CsPd2Cu2As2 [P63/mmc] | r2SCAN | enthalpy of formation -0.3 eV per atom
ZrN on 1.8 nm HfO2 and 0.7 nm SiO2, cap plane with 1 Zr, oxygen plane with 3 vacant, contact plane with 4 vacant, second plane with 2 vacant | LDA | transistor threshold voltage VTH 0.176 V | effective metal work function 4.38 eV | work of separation per unit area 6.11 J/m^2
Rh4LaCsGe4 [P4/nmm] | r2SCAN | magnetic moment 0.0 μB/atom
Al2Ga2Eu [I4/mmm] | r2SCAN | enthalpy of formation -0.5 eV per atom